DFT results

According to PET-MAD-S 1.6 (machine-learned potential), AgF$_2$Na [P4/mmm] has a lowest optical phonon at the zone centre (negative if imaginary) of 80.79 cm⁻¹.